Simulation summary

At the RPBE//r2SCAN+rVV10 level, the reaction Hf* + 4 F* + 2 THF(g) → Hf vacancy + HfF4(THF)2(g) at a top Hf atom (originally bonded to 6 F; already out on the surface, 6.3 Å from its lattice site) on fluorinated (-111) facet of m-HfO2 carrying 18.3 F per square nanometre (after surface restructuring, in a cell of 1.31 nm²) (remark: not checked against measurements; the surface has many rebuilt forms, and lower ones may exist; the surface is metastable, as it has a lower form) shows an overall reaction energy per atom removed of 0.08 eV.
According to rev-vdW-DF2//r2SCAN+rVV10, the reaction Zr* + 4 F* + NH3(g) → Zr vacancy + ZrF4(NH3)(g) at a top Zr atom (originally bonded to 6 F) on amorphous ZrF4 (periodic surface cell, 1.39 nm² in area) (remark: not checked against measurements; one site of one small amorphous model) has an overall reaction energy per atom removed of 1.46 eV.
According to rev-vdW-DF2//r2SCAN+rVV10, the etch reaction CuCl2(s) + 2 SMe2(g) → CuCl2(SMe2)2(g) of CuCl2 in its bulk form in C2/m (remark: only r2SCAN+rVV10 has a lab check's verdict) has an overall reaction energy per atom removed of -0.35 eV.
At the r2SCAN+rVV10 level, the etch reaction AgCl(s) + DME(g) → AgCl(DME)(g) (DME = 1,2-dimethoxyethane) of AgCl in its bulk form in Fm-3m shows an overall reaction energy per atom removed of 1.28 eV.
At the ωB97M-V//r2SCAN+rVV10 level, the reaction Al* + 3 F* + 2 N2H4(g) → Al vacancy + AlF3(N2H4)2(g) at a top Al atom (originally bonded to 3 O and 3 F) on F-terminated α-Al2O3(0001) (15.3 F/nm²) (periodic surface cell, 1.37 nm² in area) (remark: not checked against measurements) shows an overall reaction energy per atom removed of 1.82 eV.
At the HSE06-D3(BJ)//r2SCAN+rVV10 level, the reaction Ga* + 3 F* + 2 HCOOH(g) → GaF(HCOO)2(g) + 2 HF(g) at the added Ga atom (originally bonded to 6 F) on (01-12) surface of GaF3 with one extra GaF3 unit (periodic surface cell, 2.01 nm² in area) (remark: r2SCAN+rVV10 missed its lab check on which materials etch) shows an overall reaction energy per atom removed of 1.95 eV.
According to rev-vdW-DF2//r2SCAN+rVV10, the reaction Cd* + 2 F* + NH3(g) → Cd vacancy + CdF2(NH3)(g) at a top Cd atom (originally bonded to 7 F) on CdF2(111) (1.50 nm² cell) (remark: not checked against measurements) has an overall reaction energy per atom removed of 3.07 eV.
At the rev-vdW-DF2//r2SCAN+rVV10 level, the reaction In* + 3 F* + DME(g) → In vacancy + InF3(DME)(g) (DME = 1,2-dimethoxyethane) at a top In atom (originally bonded to 6 F) on InF3(01-12) (1.17 nm² cell) (remark: not checked against measurements) shows an overall reaction energy per atom removed of 2.82 eV.